Calculated properties

[ωB97M-V/SMD//B3LYP-D4] aqueous cleavage of the Si-C bond of SiF3-C≡CH (a cluster model of a low-k film, as made or after a plasma) by acid hydrolysis with H3O⁺, 3 additional explicit H₂O, etchant at 1 mol L⁻¹, alternative pathway (associative) rather than the lowest found (remark: this method missed its lab check; probably too high, as the hydronium must stay beside the bond): Gibbs free energy of activation ΔG‡ at 25 °C for the greatest climb from the reactants or any previously reached minimum = 127.0 kJ mol⁻¹
[r2SCAN on HSE06 geometries] 4H-silicon carbide, S_C-O_i complex, 4H polytype, charge +1, spin 1/2, on the quasi-cubic site of C, about C1 symmetry, nucleus: C with 3 Si at 1.80 to 1.90 Å, with the most spin (remark: this charge is never the stable one; in a test radical the isotropic part was over 25% off the all-electron value): carbon-13 contact hyperfine coupling = 123 MHz, axial component b of the carbon-13 hyperfine tensor (A∥ = a + 2b) = 60.2 MHz
[r2SCAN] sinoite (disilicon dinitride oxide), Al_Si-B_Si complex, lowest-energy configuration for each charge state (remark: the supercell may bias an open shell's anisotropy; not checked against measurements): biaxial strain coefficient of the formation energy, (001) plane, tensile strain positive, charge state q = 0 = 50 meV/%, dE_f/dε (uniaxial stress ∥ [100], tensile ε > 0, q = 0) = 8 meV/%
[r2SCAN-D4/SMD//B3LYP-D4] the aqueous cleavage of the Si-O bond of SiF3-OPO(OH)2 (a cluster model of phosphosilicate glass) by acid hydrolysis with H3O⁺, 3 further explicit waters, etchant at 1 mol/L, associative path (remark: this method missed its lab check; probably too high, as the hydronium must stay beside the bond): ΔG(INT1, adduct) at 25 °C relative to separated reactants = -0.4 kJ mol⁻¹
[PBEsol ΔSCF on r2SCAN+rVV10 geometries] aminated monoclinic HfO2(001), with 3.8 bridging NH2 and 3.8 bridging OH per nm², surface Hf atom (bonded to 5 O and N, and to Cl of the adsorbate; 1.2 Å below the adsorbate-free surface's top heavy atom) beside intact adsorbed BCl3, coverage 0.95 per nm² (remark: its lab check passed, but had no case like this; the surface is metastable, as it has a lower form; less sure for a transition metal in a compound): ΔEB(Hf 4f7/2) relative to the substrate line = 0.23 eV
[r2SCAN] C-site vacancy with H added, near the interface of SiO2 on the polar faces of 4H-SiC, in the 4H-SiC, 3.8 Å away from interface 1 with SiO2, Si face (0001) (remark: one site in one model; this method missed its lab check): Si–H bond length in charge state +1 = 1.454 Å, harmonic Si-H stretch wavenumber, charge state +1 = 2321 cm⁻¹, anharmonic Si-H stretch vibration wavenumber, q = +1 = 2230 cm⁻¹, harmonic Si-D stretch wavenumber at charge state +1 = 1670 cm⁻¹, anharmonic stretch wavenumber of the Si-D bond, charge +1 = 1623 cm⁻¹
[PBE0-D3(BJ)//ωB97X-D3(BJ)] the gas-phase ion-pair formation e⁻ + Mg(tBu)2 → Mg(tBu)⁻ + tBu⁺ + e⁻ (remark: not checked against measurements): 0 K thermochemical threshold energy = 7.52 eV
[PBEsol on HSE06 geometries] amorphous HfO2 film on amorphous InGaZnO4, O vacancy with added 2 H (charge +4; 5.3 Å into the amorphous HfO2 from the interface; nearest its centre are O at 2.0 Å, Hf at 2.2 Å and H at 2.3 Å) in a stack (remark: atoms' shifts narrowly missed their lab check; one small model of the interface; includes a wider rearrangement of the stack; the passivant doesn't stay bonded at the defect): change in initial-state O 1s binding energy caused by the defect at one atom 3.8 Å from its centre = 0.77 eV, change in initial-state Hf 4f binding energy caused by the defect at one atom 4.0 Å from its centre = 0.32 eV, change in initial-state O 1s binding energy caused by the defect at one atom 4.3 Å from its centre = 0.52 eV, change in initial-state Hf 4f binding energy caused by the defect at one atom 4.6 Å from its centre = 0.46 eV, change in initial-state O 1s binding energy caused by the defect at one atom 4.7 Å from its centre = 0.65 eV, change in initial-state O 1s binding energy caused by the defect at one atom 5.4 Å from its centre = 0.83 eV
[binary-encounter-Bethe (BEB) theory on G0W0 levels//ωB97X-D3(BJ)] gaseous Si(OtBu)3, name: tris(tert-butoxo)silicon (remark: not checked against measurements): electron impact energy at maximum σ_ion = 76 eV
[LC-ωPBE-D3(BJ)/SMD//B3LYP-D4] H3O⁺ acid hydrolysis of the Si-H bond in Si(SiH3)2(OH)-H in aqueous solution (Si cluster model), extra explicit H2O: 3, etchant: 1 mol/L, pathway: direct, no adduct (remark: this method missed its lab check; the change with temperature is unreliable; probably too high, as the hydronium must stay beside the bond): log10 k (Eyring, per bond, k in s⁻¹, 80 °C, 1 M etchant) = -6.0, log10 k (Eyring, per bond, k in s⁻¹, 160 °C, 1 M etchant) = -4.2
[HSE06-D3(BJ)//r2SCAN+rVV10 with a CCSD(T) cluster correction] α-cristobalite SiO2(101) at a hydroxyl coverage of 4.9 nm⁻² (one OH per silanol Si), reaction O-H* + BCl3 + NMe3 → O-BCl2* + NMe3·HCl (first ligand exchange), A_cell = 1.63 nm² (remark: not checked against measurements): ΔE_coads, both molecules before reaction, negative if bound = -2.29 eV
[harmonic transition-state theory on rev-vdW-DF2] MoI4* → MoI3* + I* on H-precovered, Si-terminated tetragonal MoSi2(112) (7.3 H/nm²), slab cell with a surface area of 1.24 nm² (remark: this method missed its lab check on clean surfaces' barriers; the surface itself rearranges; the layer rearranges into a higher form than its reference, and a lower one may exist; it may split as it lands; may be too fast, as any rise to the separated fragments isn't counted): log10 of the forward rate coefficient in s⁻¹ at 200 °C = 10.9, log10 of the forward rate coefficient in s⁻¹ at 300 °C = 11.2, log10 of the forward rate coefficient in s⁻¹ at 400 °C = 11.4
[r2SCAN+rVV10] isolated slab with 6 metal-atom layers built from bulk ferroelectric Pca21 Hf0.5Zr0.5O2 in the (001) orientation, polar axis c, Hf and Zr in alternate planes, 1×2 cell, with 2 × (OH⁻ added on the positive face and H⁺ added on the negative face), doped with 1 Ta for Hf and 1 N for O per 53 Å² cell, dopants in the outermost cation layer at the polarization's positive face (remark: not checked against measurements; includes a lasting rearrangement of the host): Ta substitution energy, monoclinic TaON in, monoclinic HfO2 out = -0.923 eV per Ta
[DD-RSH-CAM] GaAl7N8 (Cm), interstitial K, an ordered alloy (remark: this charge state isn't settled): nearest-neighbour distance dNN of K (neighbour: N), charge +1 = 2.13 Å, nearest-neighbour distance dNN of K (neighbour: N), charge -1 = 2.15 Å
[rev-vdW-DF2] elementary step COH* → CO* + H* on the Al/Cu-terminated θ-CuAl2(101) surface (remark: this method missed its lab check): Ea from the adsorbed reactant = 0.49 eV
[rev-vdW-DF2] CH2CH_ads → CH2_ads + CH_ads on ScSi(010) (Sc/Si-term., c < a < b) (remark: this method missed its lab check): Ea from the adsorbed reactant = 1.62 eV